Computed values

Compound & Space group & Case & Theory & Remark & Result & expt. \\
\hline
CdMnTe$_2$ & P3m1 & - & DFT (PBEsol) & not the ground state & largest spin moment on one atom 4.262 μB & - \\
cubic Laves phase SrPd2 & Fd-3m & - & WC & - & density of states within about 0.4 eV of the Fermi level 0.465 states/eV per atom & - \\
Nb2WCN2 & P3m1 & (11-20) surface, 4.4 Å film & r2SCAN meta-GGA & - & work function 4.05 eV & - \\
Cs$_3$RbPd$_2$Bi$_2$As$_2$ & Amm2 & - & DFT (PBE) & - & formation energy -0.45 eV/atom & - \\
rhodium silicide & P2$_1$/c & - & PW91 & doubtful & density of states within about 0.2 eV of the Fermi level 0.094 states/eV per atom & - \\
hexagonal niobium disilicide & - & (0001) face, 4.4-Å-thick slab & DFT (PBE) & - & work function 4.35 eV & NbSi2 (P6222): work function 4.2 eV \\
ZrSn3O8 & Immm & - & r2SCAN meta-GGA & - & lattice constant a 6.448 Å; lattice constant b 6.766 Å; lattice constant c 6.802 Å & - \\
PdCdO3 & Cc & - & DFT (PBEsol) & - & volume 13.1 Å³/atom & - \\